Relaxed structures from a DFT study of these cases:
- an O vacancy with 2 N in place of 2 O beside it near the interface of amorphous HfO2 on monolayer WS2
- an O vacancy near the interface of amorphous HfO2 on monolayer WS2

They can include metastable forms and reference structures, such as a clean host or a free molecule. Learned potentials proposed many of the starting structures, and made any amorphous part.

A periodic cell (H8Hf46N2O93S32W16, charge +6), relaxed in HSE06+D3(BJ):
197
Lattice="12.6808 0 0 0 10.9819 0 0 0 19.6542" pbc="T T T"
S 4.503 1.694 1.45
S 1.327 7.18 1.414
S 10.837 7.155 1.44
S 2.94 9.937 1.429
S 9.266 9.937 1.442
S 12.436 9.936 1.409
S 1.333 1.682 1.452
S 7.67 1.692 1.452
S 10.847 1.703 1.473
S 2.918 4.435 1.456
S 6.101 4.423 1.472
S 9.272 4.41 1.494
S 12.421 4.415 1.454
S 4.51 7.203 1.464
S 7.675 7.17 1.456
S 6.094 9.943 1.472
W 2.92 0.772 2.995
W 6.092 0.779 3.01
W 9.251 0.771 2.993
W 12.428 0.755 2.996
W 1.329 3.515 3.001
W 4.506 3.519 3.002
W 7.678 3.511 3.022
W 10.851 3.517 3.042
W 2.915 6.285 2.978
W 6.09 6.267 3.01
W 9.257 6.257 3.011
W 12.438 6.259 2.984
W 1.341 9.012 2.959
W 4.507 9.023 3.008
W 7.677 9.009 2.994
W 10.865 9.005 2.967
S 1.318 1.668 4.531
S 4.505 1.683 4.543
S 2.919 4.472 4.51
S 1.337 7.196 4.52
S 7.678 7.194 4.545
S 10.853 7.184 4.524
S 2.908 9.922 4.54
S 9.28 9.902 4.514
S 12.455 9.895 4.511
S 7.675 1.679 4.564
S 10.821 1.654 4.559
S 6.083 4.434 4.559
S 9.257 4.436 4.583
S 12.449 4.449 4.567
S 4.494 7.186 4.553
S 6.098 9.927 4.564
H 11.519 7.443 6.635
H 6.501 5.561 6.698
H 8.61 9.909 6.804
N 2.732 2.262 6.894
N 2.862 3.345 6.939
H 8.648 3.377 7.008
O 11.328 10.518 7.138
O 6.965 6.139 7.305
Hf 10.183 1.071 7.385
O 11.637 2.343 7.429
O 12.123 7.57 7.383
O 8.485 10.586 7.486
O 2.346 6.528 7.691
O 8.63 2.8 7.788
O 1.73 9.945 7.894
O 5.104 3.977 8.053
O 4.231 9.727 8.066
O 4.991 1.194 8.181
Hf 3.01 0.446 8.415
Hf 12.368 9.444 8.371
Hf 3.591 5.119 8.513
Hf 2.935 8.253 8.549
O 11.442 4.801 8.63
Hf 0.319 6.139 8.623
Hf 6.073 10.374 8.56
Hf 6.487 2.704 8.695
O 1.454 4.426 8.801
O 7.247 8.733 8.838
Hf 12.66 3.039 8.883
O 4.633 6.861 9.01
Hf 7.094 6.644 9.134
O 1.307 1.545 9.266
O 1.014 7.957 9.253
O 10.228 0.689 9.36
O 7.332 0.773 9.367
O 9.097 6.391 9.406
O 10.624 8.798 9.476
Hf 9.599 4.435 9.632
O 7.449 4.455 9.565
Hf 8.959 9.932 9.566
O 3.073 0.162 10.329
O 0.206 10.064 10.262
O 3.604 4.997 10.478
O 5.597 10.317 10.514
O 5.948 2.573 10.587
O 11.693 3.018 10.644
O 12.488 6.42 10.607
O 3.125 8.309 10.592
O 8.921 2.95 10.892
Hf 10.194 7.307 11.021
O 8.538 8.499 11.022
O 6.34 6.138 11.07
Hf 1.109 0.633 11.201
Hf 4.458 6.828 11.242
Hf 10.252 1.513 11.347
O 10.311 5.275 11.325
Hf 0.732 8.312 11.305
O 8.733 0 11.353
Hf 6.734 0.847 11.477
Hf 6.929 4.088 11.698
Hf 3.994 10.076 11.822
Hf 3.174 3.784 12.052
Hf 12.186 4.753 12.088
O 11.592 8.273 12.146
O 12.037 0.765 12.242
O 1.498 4.945 12.209
O 1.972 2.176 12.279
O 1.903 10.087 12.344
O 5.067 8.425 12.418
O 4.814 0.647 12.713
O 5.108 3.959 12.655
O 7.094 2.281 12.946
Hf 8.284 9.208 12.912
O 3.721 6.257 13.024
O 1.553 7.724 12.996
O 8.268 4.615 13.118
O 9.332 7.295 13.082
O 7.032 10.677 13.205
O 9.833 1.654 13.298
O 12.23 3.443 13.576
O 9.973 9.778 13.607
O 12.109 6.049 13.671
O 2.926 3.884 14.027
Hf 1.87 5.984 14.11
Hf 11.19 0.335 14.209
O 6.052 5.892 14.213
Hf 11.021 7.905 14.214
Hf 1.325 2.479 14.347
Hf 4.996 7.604 14.345
Hf 8.573 2.932 14.381
O 7.161 8.218 14.422
Hf 1.609 9.35 14.424
Hf 5.941 0.799 14.53
Hf 8.07 6.214 14.506
O 12.268 9.533 14.533
O 1.739 0.44 14.695
Hf 4.821 4.369 14.734
O 3.584 9.06 14.764
O 4.803 2.326 15.271
Hf 11.555 4.683 15.349
O 9.995 6.059 15.251
O 0.963 4.493 15.417
O 1.341 7.456 15.384
O 12.463 1.64 15.472
O 3.575 5.913 15.482
O 7.513 1.668 15.551
O 10.179 3.167 15.583
O 7.698 4.426 15.551
O 5.671 10.282 15.736
O 10.207 0.465 15.877
O 9.985 8.595 15.92
O 2.227 2.458 16.23
O 5.24 7.781 16.331
O 12.001 6.484 16.454
O 7.848 6.845 16.537
O 1.652 9.561 16.625
O 5.29 4.416 16.736
Hf 7.062 8.796 16.672
Hf 1.26 0.6 16.823
Hf 3.905 9.424 16.869
O 8.087 10.431 17.111
Hf 11.219 1.981 17.174
Hf 4.223 2.284 17.245
Hf 10.196 7.034 17.223
O 11.833 3.997 17.268
Hf 0.836 7.648 17.313
O 3.318 0.409 17.407
Hf 1.232 3.878 17.424
Hf 7.237 4.989 17.439
Hf 10.245 10.105 17.44
O 12.067 0.015 17.492
Hf 3.796 5.917 17.541
Hf 7.745 1.438 17.576
O 3.065 7.834 17.814
O 1.645 5.844 17.883
O 5.825 1.48 18.024
O 11.626 8.362 18.002
O 0.522 2.102 18.104
O 7.904 3.327 18.126
O 3.243 3.903 18.087
O 5.642 9.291 18.18
O 9.732 1.105 18.27
O 9.165 5.59 18.297
O 8.948 8.455 18.289
O 5.673 6.058 18.533
H 5.821 10.066 18.724
H 9.531 4.861 18.805
H 5.822 6.785 19.145
H 8.789 8.286 19.221

A periodic cell (H8Hf46N2O93S32W16, charge +5, net moment 1 μB), relaxed in HSE06+D3(BJ):
197
Lattice="12.6808 0 0 0 10.9819 0 0 0 19.6542" pbc="T T T"
S 1.216 7.094 1.437
S 2.819 9.859 1.449
S 12.324 9.857 1.43
S 1.216 1.602 1.473
S 4.378 1.615 1.464
S 7.555 1.613 1.46
S 10.735 1.624 1.496
S 2.793 4.347 1.476
S 5.975 4.343 1.479
S 9.156 4.335 1.502
S 12.308 4.336 1.474
S 4.385 7.111 1.476
S 7.561 7.093 1.462
S 10.727 7.079 1.455
S 5.971 9.86 1.482
S 9.151 9.862 1.461
W 2.8 0.695 3.019
W 5.972 0.7 3.015
W 9.133 0.695 3.009
W 12.317 0.677 3.018
W 1.213 3.432 3.026
W 4.384 3.439 3.021
W 7.558 3.434 3.027
W 2.799 6.189 3.003
W 5.974 6.186 3.017
W 9.141 6.182 3.021
W 12.322 6.18 3.003
W 1.227 8.928 2.979
W 4.389 8.938 3.019
W 7.559 8.93 3.002
W 10.75 8.925 2.984
W 10.734 3.442 3.056
S 1.223 7.109 4.54
S 7.559 7.117 4.55
S 10.736 7.105 4.543
S 9.161 9.822 4.526
S 12.34 9.814 4.528
S 1.201 1.594 4.562
S 4.391 1.605 4.559
S 7.549 1.602 4.57
S 10.705 1.58 4.574
S 2.799 4.374 4.556
S 5.968 4.357 4.569
S 9.134 4.361 4.591
S 12.329 4.37 4.585
S 4.382 7.1 4.566
S 2.796 9.838 4.557
S 5.981 9.848 4.572
H 11.508 7.501 6.653
H 8.645 9.904 6.809
N 2.751 2.187 6.93
H 8.601 3.346 6.947
H 6.49 5.482 6.875
O 11.363 10.567 7.156
O 7.053 6.144 7.283
Hf 10.181 1.101 7.387
O 11.582 2.424 7.405
N 2.996 3.211 7.389
O 12.148 7.627 7.369
O 8.507 10.586 7.483
O 8.551 2.721 7.687
O 2.388 6.521 7.691
O 1.772 9.971 7.894
O 5.286 4.105 8.02
O 4.275 9.757 8.038
O 5.104 1.208 8.158
Hf 3.053 0.49 8.366
Hf 3.581 5.028 8.442
Hf 12.426 9.491 8.368
Hf 3.004 8.251 8.532
Hf 6.127 10.385 8.541
O 11.437 4.859 8.616
Hf 0.329 6.179 8.615
Hf 6.527 2.721 8.65
O 7.298 8.738 8.846
Hf 12.66 3.062 8.856
O 1.406 4.476 8.852
O 4.686 6.897 9.006
Hf 7.127 6.651 9.126
O 1.065 7.978 9.236
O 1.228 1.537 9.282
O 7.407 0.744 9.392
O 10.254 0.733 9.367
O 9.142 6.44 9.438
O 10.668 8.843 9.485
O 7.541 4.479 9.564
Hf 8.99 9.967 9.577
Hf 9.666 4.491 9.69
O 3.112 0.259 10.323
O 0.246 10.074 10.276
O 3.645 4.995 10.436
O 5.631 10.338 10.496
O 6.01 2.586 10.566
O 11.668 3.1 10.619
O 12.495 6.472 10.601
O 3.153 8.344 10.575
O 8.947 2.983 10.928
Hf 10.245 7.363 11.024
O 8.584 8.544 11.04
O 6.375 6.135 11.067
Hf 1.152 0.665 11.182
Hf 4.495 6.837 11.189
Hf 10.284 1.548 11.347
Hf 0.786 8.336 11.287
O 8.786 0.029 11.381
O 10.343 5.333 11.374
Hf 6.774 0.863 11.46
Hf 6.978 4.098 11.674
Hf 4.026 10.11 11.779
Hf 3.216 3.819 12.025
Hf 12.229 4.788 12.073
O 12.075 0.819 12.233
O 1.536 4.989 12.188
O 11.65 8.311 12.164
O 2 2.219 12.27
O 1.95 10.111 12.334
O 5.085 8.44 12.393
O 5.147 3.964 12.644
O 4.848 0.667 12.703
Hf 8.338 9.247 12.921
O 7.129 2.293 12.951
O 3.765 6.256 12.993
O 1.61 7.752 12.985
O 8.299 4.64 13.118
O 9.38 7.336 13.095
O 7.059 10.693 13.199
O 9.877 1.685 13.307
O 12.27 3.479 13.564
O 10.029 9.813 13.615
O 12.161 6.079 13.667
O 2.957 3.916 14.01
Hf 1.912 6.013 14.09
Hf 11.243 0.369 14.198
O 6.093 5.918 14.207
Hf 11.078 7.933 14.216
Hf 1.368 2.514 14.328
Hf 5.027 7.625 14.311
Hf 8.609 2.957 14.373
O 7.197 8.245 14.416
Hf 1.657 9.382 14.402
Hf 5.975 0.833 14.506
Hf 8.111 6.241 14.497
O 12.318 9.566 14.543
O 1.779 0.474 14.681
Hf 4.853 4.398 14.707
O 3.627 9.088 14.758
O 10.034 6.081 15.248
O 4.841 2.36 15.259
Hf 11.596 4.713 15.336
O 1.004 4.524 15.408
O 1.388 7.489 15.368
O 7.549 1.697 15.548
O 12.507 1.676 15.464
O 3.614 5.949 15.461
O 10.22 3.196 15.579
O 7.749 4.456 15.551
O 5.712 10.319 15.727
O 10.254 0.495 15.867
O 10.023 8.623 15.917
O 2.271 2.491 16.218
O 5.276 7.807 16.31
O 12.041 6.527 16.427
O 7.89 6.877 16.534
Hf 7.095 8.825 16.646
O 1.697 9.596 16.613
O 5.33 4.452 16.715
Hf 1.303 0.633 16.808
Hf 3.947 9.456 16.849
O 8.127 10.453 17.109
Hf 11.259 2.014 17.162
Hf 4.263 2.32 17.231
Hf 10.238 7.06 17.219
O 11.875 4.035 17.259
Hf 0.881 7.683 17.294
O 3.359 0.443 17.391
Hf 1.276 3.912 17.409
Hf 7.276 5.016 17.43
Hf 10.289 10.134 17.424
O 12.11 0.048 17.486
Hf 3.842 5.956 17.521
Hf 7.778 1.463 17.567
O 3.107 7.868 17.8
O 1.688 5.879 17.863
O 5.857 1.51 18.018
O 11.675 8.388 17.993
O 0.566 2.137 18.091
O 7.93 3.351 18.124
O 3.288 3.942 18.075
O 5.682 9.315 18.162
O 9.769 1.138 18.255
O 9.208 5.61 18.29
O 9.011 8.482 18.29
O 5.711 6.082 18.527
H 5.86 10.085 18.712
H 9.57 4.878 18.798
H 5.871 6.793 19.155
H 8.873 8.352 19.232

A periodic cell (H8Hf46N2O93S32W16, charge +4), relaxed in HSE06+D3(BJ):
197
Lattice="12.6808 0 0 0 10.9819 0 0 0 19.6542" pbc="T T T"
S 1.341 1.486 1.525
S 4.488 1.495 1.524
S 7.653 1.487 1.487
S 10.863 1.493 1.513
S 2.915 4.228 1.548
S 6.074 4.226 1.519
S 9.27 4.214 1.51
S 12.444 4.216 1.514
S 1.345 6.969 1.503
S 4.487 6.987 1.545
S 7.662 6.971 1.492
S 10.854 6.96 1.482
S 2.934 9.731 1.51
S 6.076 9.732 1.525
S 9.268 9.731 1.491
S 12.453 9.733 1.478
W 9.249 0.572 3.023
W 7.673 3.314 3.046
W 9.255 6.061 3.036
W 12.437 6.056 3.047
W 1.342 8.804 3.042
W 7.674 8.806 3.037
W 10.868 8.802 3.018
W 2.915 0.57 3.075
W 6.082 0.574 3.064
W 12.438 0.557 3.062
W 1.333 3.309 3.088
W 4.501 3.316 3.086
W 10.85 3.319 3.07
W 2.914 6.062 3.084
W 6.091 6.063 3.066
W 4.505 8.814 3.08
S 1.324 1.471 4.627
S 4.499 1.48 4.627
S 7.676 1.483 4.588
S 10.814 1.463 4.582
S 2.919 4.236 4.646
S 6.103 4.231 4.612
S 9.253 4.24 4.601
S 12.428 4.243 4.623
S 1.323 6.983 4.605
S 4.51 6.978 4.63
S 7.689 6.991 4.584
S 10.838 6.979 4.571
S 2.911 9.714 4.616
S 6.108 9.724 4.62
S 9.278 9.707 4.553
S 12.443 9.699 4.579
H 11.489 7.66 6.673
H 8.623 9.864 6.809
H 8.538 3.341 6.884
H 6.355 5.475 6.998
O 11.395 10.655 7.194
O 11.286 2.606 7.297
O 6.975 6.159 7.272
O 12.173 7.756 7.346
Hf 10.095 1.104 7.369
O 8.456 10.582 7.436
O 8.398 2.652 7.549
N 1.822 2.163 7.678
O 2.551 6.499 7.674
O 5.281 1.19 7.928
O 5.199 4.097 7.937
O 4.359 9.743 7.904
O 1.83 9.976 7.863
N 2.893 2.675 8.004
Hf 3.217 0.565 8.193
Hf 3.419 4.83 8.398
Hf 12.543 9.605 8.376
Hf 6.202 10.377 8.439
Hf 3.086 8.266 8.501
Hf 6.505 2.75 8.571
O 11.356 4.979 8.553
Hf 0.259 6.239 8.583
Hf 12.548 3.102 8.661
O 1.307 4.542 8.796
O 7.377 8.755 8.821
Hf 7.07 6.695 9.119
O 4.868 7.127 9.108
O 1.112 7.972 9.185
O 10.178 0.806 9.344
O 7.425 0.753 9.373
O 7.526 4.515 9.512
O 9.12 6.502 9.472
O 10.669 8.907 9.501
O 0.464 1.485 9.55
Hf 8.996 10.008 9.586
Hf 9.674 4.569 9.747
O 3.017 0.393 10.156
O 0.278 10.002 10.342
O 3.63 5.047 10.362
O 5.597 10.396 10.389
O 5.977 2.603 10.501
O 11.462 3.316 10.546
O 12.449 6.511 10.557
O 3.122 8.383 10.557
O 8.856 3.031 10.945
Hf 10.221 7.446 11.015
O 6.383 6.142 11.104
O 8.556 8.612 11.057
Hf 1.076 0.692 11.213
Hf 4.519 6.895 11.169
Hf 0.817 8.29 11.249
Hf 10.268 1.644 11.296
O 8.788 0.087 11.387
Hf 6.762 0.894 11.397
O 10.293 5.44 11.445
Hf 6.95 4.114 11.62
Hf 3.985 10.187 11.638
Hf 3.174 3.896 11.991
Hf 12.183 4.821 12.031
O 1.499 5.07 12.143
O 12.024 0.887 12.248
O 1.98 2.281 12.242
O 11.666 8.316 12.174
O 2.005 10.144 12.338
O 5.027 8.522 12.375
O 4.806 0.703 12.629
O 5.104 3.996 12.612
O 7.079 2.316 12.926
Hf 8.323 9.312 12.923
O 3.751 6.282 12.985
O 1.612 7.792 12.988
O 8.237 4.682 13.105
O 9.352 7.407 13.112
O 7.004 10.724 13.15
O 9.849 1.756 13.278
O 12.255 3.519 13.529
O 10.021 9.868 13.604
O 12.152 6.111 13.672
O 2.904 3.975 13.98
Hf 1.865 6.056 14.074
Hf 11.201 0.432 14.18
O 6.058 5.98 14.222
Hf 11.077 7.981 14.187
Hf 1.343 2.56 14.303
Hf 8.569 3 14.332
Hf 4.997 7.694 14.289
Hf 5.922 0.883 14.435
O 7.161 8.301 14.407
Hf 1.638 9.433 14.368
Hf 8.085 6.287 14.475
O 12.302 9.635 14.53
O 1.762 0.525 14.664
Hf 4.805 4.461 14.665
O 3.577 9.092 14.803
O 4.8 2.413 15.215
O 10.011 6.129 15.236
Hf 11.563 4.751 15.323
O 12.482 1.721 15.449
O 0.966 4.555 15.401
O 1.313 7.536 15.352
O 7.502 1.737 15.504
O 7.742 4.505 15.541
O 3.558 5.988 15.457
O 10.185 3.238 15.556
O 5.676 10.363 15.672
O 10.21 0.552 15.857
O 10.012 8.673 15.904
O 2.247 2.537 16.2
O 5.247 7.845 16.311
O 12.008 6.529 16.465
O 7.866 6.932 16.521
Hf 7.049 8.876 16.61
O 1.663 9.64 16.615
O 5.299 4.493 16.681
Hf 1.274 0.675 16.787
Hf 3.906 9.493 16.844
Hf 11.227 2.051 17.146
O 8.093 10.493 17.094
Hf 4.239 2.367 17.189
Hf 10.203 7.103 17.2
O 11.844 4.056 17.252
Hf 0.847 7.72 17.279
O 3.331 0.492 17.372
Hf 1.246 3.947 17.394
Hf 7.247 5.058 17.405
Hf 10.26 10.173 17.401
O 12.075 0.094 17.472
Hf 7.752 1.51 17.514
Hf 3.81 5.992 17.502
O 3.075 7.904 17.804
O 1.664 5.912 17.858
O 5.833 1.541 17.983
O 11.649 8.434 17.979
O 0.551 2.169 18.085
O 7.883 3.392 18.114
O 3.264 3.975 18.064
O 5.648 9.417 18.14
O 9.732 1.19 18.243
O 9.175 5.651 18.285
O 8.995 8.529 18.285
O 5.681 6.1 18.524
H 5.824 10.252 18.588
H 9.542 4.905 18.767
H 5.839 6.803 19.159
H 8.873 8.42 19.231

A periodic cell (H8Hf46N2O93S32W16, charge +4), relaxed in HSE06+D3(BJ):
197
Lattice="12.6808 0 0 0 10.9819 0 0 0 19.6542" pbc="T T T"
S 1.108 1.463 1.499
S 4.265 1.475 1.498
S 7.443 1.473 1.482
S 10.627 1.483 1.519
S 2.684 4.199 1.514
S 5.858 4.203 1.499
S 9.048 4.203 1.513
S 12.209 4.196 1.501
S 1.115 6.948 1.472
S 10.628 6.943 1.478
S 4.271 6.962 1.502
S 7.455 6.958 1.484
S 2.708 9.716 1.48
S 5.857 9.716 1.505
S 9.039 9.72 1.494
S 12.218 9.712 1.459
W 12.211 0.536 3.04
W 5.859 0.557 3.042
W 9.021 0.558 3.033
W 7.448 3.297 3.043
W 2.693 6.038 3.041
W 5.868 6.044 3.039
W 9.037 6.047 3.038
W 12.216 6.039 3.031
W 1.119 8.784 3.012
W 4.28 8.793 3.046
W 7.446 8.79 3.027
W 10.643 8.783 3.011
W 2.686 0.552 3.052
W 1.106 3.286 3.065
W 4.274 3.297 3.058
W 10.626 3.307 3.071
S 1.085 1.446 4.595
S 10.598 1.447 4.585
S 4.276 1.461 4.597
S 7.438 1.468 4.59
S 2.692 4.22 4.611
S 5.867 4.218 4.593
S 9.026 4.226 4.602
S 12.216 4.229 4.609
S 1.117 6.962 4.574
S 4.281 6.956 4.593
S 7.454 6.975 4.568
S 10.628 6.964 4.573
S 2.688 9.693 4.587
S 5.872 9.707 4.598
S 9.049 9.683 4.551
S 12.228 9.676 4.555
H 11.512 7.588 6.707
H 8.691 9.927 6.807
N 2.525 2.148 6.945
H 8.614 3.366 6.901
H 6.424 5.473 7.022
O 11.446 10.647 7.191
O 11.498 2.552 7.32
O 7.034 6.166 7.297
Hf 10.198 1.134 7.374
O 12.209 7.704 7.365
O 8.551 10.632 7.457
O 8.526 2.712 7.612
O 2.57 6.495 7.74
N 3.032 2.767 7.867
O 1.874 10.006 7.904
O 5.306 1.219 7.997
O 5.289 4.119 7.971
O 4.383 9.79 7.964
Hf 3.229 0.613 8.254
Hf 3.488 4.812 8.399
Hf 12.581 9.578 8.362
Hf 3.13 8.29 8.534
Hf 6.222 10.402 8.495
Hf 6.581 2.76 8.606
O 11.426 4.968 8.597
Hf 0.362 6.223 8.595
Hf 12.586 3.096 8.805
O 1.371 4.467 8.779
O 7.432 8.79 8.815
Hf 7.111 6.73 9.132
O 4.928 7.171 9.125
O 1.151 7.993 9.19
O 7.479 0.778 9.394
O 10.284 0.826 9.363
O 0.936 1.525 9.355
O 7.573 4.536 9.538
O 9.165 6.513 9.468
O 10.719 8.907 9.494
Hf 9.058 10.032 9.576
Hf 9.704 4.585 9.73
O 3.107 0.373 10.274
O 0.305 10.05 10.311
O 3.684 5.057 10.382
O 5.664 10.401 10.444
O 6.042 2.622 10.529
O 11.579 3.245 10.586
O 12.572 6.493 10.573
O 3.159 8.386 10.585
O 8.931 3.056 10.951
Hf 10.27 7.454 11.005
O 8.613 8.625 11.048
O 6.438 6.16 11.117
Hf 1.17 0.705 11.163
Hf 4.568 6.898 11.182
Hf 10.302 1.634 11.333
Hf 0.875 8.333 11.256
O 8.839 0.096 11.389
Hf 6.814 0.909 11.425
O 10.379 5.437 11.413
Hf 7.012 4.136 11.644
Hf 4.038 10.196 11.698
Hf 3.244 3.874 11.99
Hf 12.26 4.851 12.064
O 12.086 0.896 12.21
O 1.577 5.054 12.169
O 11.719 8.319 12.157
O 2.027 2.277 12.252
O 2.013 10.148 12.337
O 5.108 8.518 12.381
O 5.169 4.013 12.624
O 4.872 0.719 12.671
O 7.148 2.334 12.946
Hf 8.38 9.316 12.922
O 3.819 6.311 13.018
O 1.657 7.791 12.991
O 8.315 4.693 13.117
O 9.41 7.407 13.1
O 7.081 10.741 13.174
O 9.908 1.753 13.304
O 12.314 3.527 13.545
O 10.084 9.872 13.591
O 12.212 6.121 13.681
O 2.98 3.968 13.982
Hf 1.946 6.059 14.087
Hf 11.284 0.433 14.17
O 6.128 5.979 14.236
Hf 11.128 7.988 14.18
Hf 1.409 2.564 14.306
Hf 5.07 7.698 14.29
Hf 8.635 3.01 14.355
O 7.232 8.305 14.413
Hf 1.693 9.429 14.379
Hf 5.994 0.89 14.464
Hf 8.152 6.294 14.488
O 12.359 9.632 14.523
O 1.826 0.522 14.669
Hf 4.869 4.463 14.684
O 3.642 9.098 14.785
O 4.872 2.42 15.236
O 10.084 6.139 15.237
Hf 11.632 4.754 15.339
O 12.55 1.722 15.447
O 1.037 4.558 15.405
O 1.375 7.532 15.363
O 7.573 1.748 15.527
O 3.617 5.975 15.482
O 10.253 3.243 15.571
O 7.813 4.514 15.555
O 5.737 10.361 15.679
O 10.292 0.544 15.843
O 10.084 8.671 15.897
O 2.318 2.538 16.203
O 5.309 7.849 16.312
O 12.078 6.511 16.497
O 7.935 6.938 16.532
Hf 7.113 8.879 16.622
O 1.728 9.638 16.612
O 5.37 4.498 16.698
Hf 1.346 0.675 16.789
Hf 3.97 9.492 16.841
Hf 11.3 2.049 17.144
O 8.161 10.497 17.083
Hf 4.303 2.365 17.207
Hf 10.273 7.107 17.207
O 11.918 4.049 17.259
Hf 0.916 7.716 17.292
O 3.397 0.488 17.375
Hf 1.319 3.947 17.401
Hf 7.312 5.064 17.42
Hf 10.332 10.175 17.389
O 12.147 0.095 17.472
Hf 7.814 1.508 17.535
Hf 3.877 5.992 17.525
O 3.137 7.907 17.804
O 1.736 5.91 17.873
O 5.892 1.527 17.996
O 11.718 8.442 17.974
O 0.623 2.168 18.084
O 7.936 3.392 18.127
O 3.334 3.972 18.078
O 5.711 9.426 18.138
O 9.799 1.188 18.232
O 9.25 5.643 18.28
O 9.071 8.538 18.284
O 5.75 6.111 18.533
H 5.875 10.267 18.581
H 9.619 4.901 18.766
H 5.923 6.786 19.196
H 8.96 8.473 19.236

A periodic cell (H8Hf46N2O93S32W16, charge +3, net moment 1 μB), relaxed in HSE06+D3(BJ):
197
Lattice="12.6808 0 0 0 10.9819 0 0 0 19.6542" pbc="T T T"
S 7.776 1.443 1.496
S 10.996 1.444 1.523
S 4.616 1.452 1.545
S 6.196 4.183 1.523
S 9.399 4.167 1.504
S 12.581 4.17 1.527
S 1.476 6.93 1.523
S 7.784 6.93 1.492
S 10.985 6.914 1.482
S 3.06 9.695 1.532
S 6.201 9.691 1.534
S 9.393 9.686 1.492
S 12.591 9.695 1.492
S 1.473 1.448 1.553
S 3.043 4.186 1.571
S 4.609 6.954 1.559
W 9.374 0.528 3.03
W 7.801 3.274 3.048
W 9.378 6.014 3.03
W 7.799 8.759 3.045
W 10.995 8.759 3.016
W 3.047 0.529 3.103
W 6.213 0.532 3.081
W 12.568 0.515 3.085
W 1.463 3.271 3.116
W 4.635 3.276 3.103
W 10.977 3.276 3.073
W 3.045 6.023 3.102
W 6.218 6.02 3.068
W 12.565 6.012 3.056
W 1.471 8.762 3.064
W 4.633 8.775 3.096
S 9.406 9.658 4.549
S 4.638 1.443 4.649
S 10.933 1.422 4.592
S 7.81 1.452 4.604
S 6.241 4.196 4.62
S 9.379 4.198 4.602
S 12.544 4.203 4.634
S 1.449 6.937 4.627
S 4.65 6.936 4.635
S 7.814 6.937 4.595
S 10.952 6.933 4.559
S 3.04 9.67 4.64
S 6.238 9.68 4.633
S 12.563 9.65 4.592
S 1.457 1.431 4.663
S 3.057 4.201 4.665
H 11.36 7.585 6.64
H 8.736 9.931 6.712
H 8.835 3.471 7.128
O 11.604 10.55 7.24
O 11.734 2.394 7.295
H 6.369 5.5 7.263
O 12.061 7.605 7.304
Hf 10.379 1.051 7.399
O 3.326 6.71 7.45
O 8.762 10.635 7.368
O 6.828 6.318 7.484
O 5.27 4.012 7.754
O 8.75 2.894 7.901
N 2.075 3.414 7.896
N 1.351 4.547 7.897
O 1.779 9.886 7.938
O 4.19 9.844 7.999
Hf 3.573 4.902 8.14
O 4.887 1.277 8.205
Hf 2.9 0.53 8.4
Hf 0.034 6.039 8.441
Hf 12.544 9.366 8.454
O 11.255 4.726 8.571
O 7.342 8.935 8.641
Hf 5.983 10.464 8.603
Hf 6.504 2.763 8.691
Hf 3.187 8.215 8.664
Hf 0.098 3.012 8.814
O 1.201 7.63 9.052
O 7.322 0.871 9.225
O 10.268 0.664 9.349
O 1.038 1.231 9.299
Hf 7.103 6.941 9.29
O 9.117 6.33 9.426
Hf 9.002 9.935 9.449
O 5.048 7.501 9.477
O 10.643 8.798 9.455
O 7.354 4.484 9.603
Hf 9.525 4.328 9.695
O 3.551 5.174 10.122
O 3.082 0.136 10.274
O 11.239 3.037 10.44
O 12.219 6.446 10.39
O 0.417 9.725 10.403
O 0.953 3.863 10.531
O 5.678 10.424 10.537
O 5.833 2.611 10.552
O 3.01 8.195 10.786
O 8.609 2.79 10.94
O 8.443 8.457 10.885
Hf 10.166 7.263 10.979
O 6.478 6.226 11.209
Hf 0.835 7.907 11.234
O 8.677 10.936 11.247
Hf 1.112 0.529 11.253
Hf 10.176 1.517 11.272
Hf 6.79 0.989 11.44
O 10.269 5.225 11.409
Hf 4.537 6.734 11.356
Hf 6.77 4.176 11.64
Hf 2.699 4.013 11.68
Hf 12.216 4.688 11.803
Hf 4.014 10.086 11.792
O 11.978 0.775 12.143
O 1.487 5.628 12.07
O 11.616 8.168 12.103
O 1.968 2.159 12.264
O 4.801 4.441 12.312
O 5.178 8.507 12.392
O 2.117 10.29 12.513
O 4.846 0.641 12.697
Hf 8.246 9.286 12.782
O 6.85 2.453 12.998
O 9.286 7.376 13.016
O 8.155 4.7 13.067
O 1.446 7.949 13.095
O 9.765 1.717 13.242
O 7.154 10.871 13.21
O 3.708 6.585 13.304
O 12.367 3.527 13.392
O 9.96 9.837 13.464
O 2.701 4.101 13.73
O 12.149 6.111 13.686
Hf 11.139 0.408 14.139
Hf 1.743 6.146 14.122
Hf 11.037 7.973 14.084
Hf 1.348 2.558 14.269
Hf 8.523 3.039 14.288
O 5.994 6.006 14.282
Hf 5.05 7.837 14.341
Hf 8.046 6.302 14.441
O 7.19 8.333 14.389
Hf 1.584 9.489 14.443
Hf 5.89 0.924 14.451
Hf 4.59 4.568 14.538
O 12.23 9.652 14.49
O 1.756 0.547 14.75
O 3.537 9.118 14.849
O 4.707 2.503 15.088
O 9.994 6.207 15.181
Hf 11.536 4.798 15.276
O 12.438 1.734 15.377
O 10.185 3.267 15.44
O 0.899 4.568 15.405
O 1.252 7.589 15.445
O 7.476 1.804 15.505
O 7.811 4.544 15.533
O 3.331 5.787 15.606
O 5.676 10.308 15.61
O 10.162 0.555 15.808
O 9.99 8.719 15.871
O 2.238 2.607 16.181
O 5.216 7.845 16.375
O 11.963 6.499 16.546
O 7.833 6.962 16.497
O 5.259 4.489 16.611
Hf 7.036 8.916 16.631
O 1.622 9.673 16.701
Hf 1.274 0.717 16.804
Hf 3.86 9.501 16.887
Hf 11.207 2.07 17.074
Hf 4.218 2.468 17.111
O 8.061 10.544 17.104
O 11.786 4.052 17.221
Hf 10.148 7.137 17.156
O 3.329 0.537 17.338
Hf 0.788 7.729 17.349
O 12.041 0.126 17.437
Hf 1.19 3.993 17.379
Hf 7.196 5.079 17.356
Hf 10.233 10.196 17.366
Hf 7.732 1.565 17.495
Hf 3.756 5.97 17.548
O 3.033 7.906 17.844
O 5.794 1.567 17.897
O 1.597 5.921 17.957
O 11.576 8.476 17.984
O 0.523 2.204 18.064
O 7.823 3.437 18.132
O 3.228 3.982 18.103
O 5.618 9.527 18.14
O 9.715 1.254 18.198
O 9.134 5.678 18.253
O 8.916 8.557 18.252
O 5.658 6.06 18.532
H 5.775 10.419 18.477
H 9.514 4.915 18.696
H 5.819 6.738 19.192
H 8.804 8.44 19.197
